First-principles data

Compound; System; Theory; Remark; Result
Pd(111)/Al0.67Sc0.33N(0001)/Pt(111) capacitor, listed top to bottom, with wurtzite Al0.67Sc0.33N, short-circuited; 8 cation planes thick, ordered alloy with zigzag chains of the rarer cation, fcc Pt and fcc Pd strained to fit the film, abrupt single-domain model, polarized away from the top interface, planes counted from the interface that the polarization points away from; r2SCAN+rVV10; not checked against measurements; "mean cation Bader charge q_Bader in cation plane 7 2.23 e; mean cation Bader charge q_Bader in cation plane 8 2.19 e"
a shorted capacitor of wurtzite Al0.67Sc0.33N (0001) between Ti-ended TiN(111) electrodes; 8 cation planes thick, ordered alloy with zigzag chains of the rarer cation, rock-salt TiN strained to fit the film, single domain, with 1/3 O added for each outermost cation at its top interface, polarized toward the top interface, planes counted from the interface that the polarization points away from; r2SCAN+rVV10; "not checked against measurements; the electrode is strained by up to 5.6%"; "mean cation Bader charge q_Bader in cation plane 7 2.23 e; mean cation Bader charge q_Bader in cation plane 8 2.01 e"
short-circuited TiN(111)/Pca2_1-HfO2(001)/TiN(111) heterostructure with each electrode terminated by its Ti plane; 8 cation planes thick, rock-salt TiN strained to fit the film, abrupt single-domain model, polarization counted from cubic fluorite, with 1/2 O removed and 1/2 N added for each outermost cation at its top interface, polarized toward the top interface, planes counted from the interface that the polarization points away from; r2SCAN+rVV10; not checked against measurements; "mean cation Bader charge q_Bader in cation plane 7 2.62 e; mean cation Bader charge q_Bader in cation plane 8 1.89 e"
capacitor stack at 0 V (film: wurtzite Ga0.67Sc0.33N (0001), both electrodes: Zr (0001)); 8 cation monolayers, minority cation along zigzag chains, hcp Zr adapted to the film's in-plane lattice, single domain, plane 1 at the interface opposite the head of P; r2SCAN+rVV10; "not checked against measurements; an interface reacted"; "mean cation Bader charge q_Bader in cation plane 7 1.26 e; mean cation Bader charge q_Bader in cation plane 8 -0.15 e"
a shorted capacitor of wurtzite Al0.67Sc0.33N (0001) on Mo(110) and under W(110); 8 cation planes thick, ordered alloy with zigzag chains of the rarer cation, bcc Mo and bcc W strained to fit the film, abrupt single-domain model, polarized toward the top interface, planes counted from the interface that the polarization points away from; r2SCAN+rVV10; not checked against measurements; "mean cation Bader charge q_Bader in cation plane 7 2.22 e; mean cation Bader charge q_Bader in cation plane 8 2.08 e"
a shorted capacitor of polar (Pca21) HfO2 (001) between W(110) electrodes; 10 cation planes thick, bcc W strained to fit the film, abrupt single-domain model, polarization counted from cubic fluorite, planes counted from the interface that the polarization points away from; r2SCAN+rVV10; not checked against measurements; "mean cation Bader charge q_Bader in cation plane 7 2.66 e; mean cation Bader charge q_Bader in cation plane 8 2.66 e; mean cation Bader charge q_Bader in cation plane 9 2.65 e; mean cation Bader charge q_Bader in cation plane 10 2.29 e"
a shorted capacitor of polar (Pca21) Hf0.5Zr0.5O2 (001) between Ni(001) electrodes; 10 cation planes thick, ordered alloy, fcc Ni strained to fit the film, abrupt single-domain model, polarization counted from cubic fluorite, planes counted from the interface that the polarization points away from; r2SCAN+rVV10; not checked against measurements; "mean cation Bader charge q_Bader in cation plane 7 2.67 e; mean cation Bader charge q_Bader in cation plane 8 2.67 e; mean cation Bader charge q_Bader in cation plane 9 2.67 e; mean cation Bader charge q_Bader in cation plane 10 2.42 e"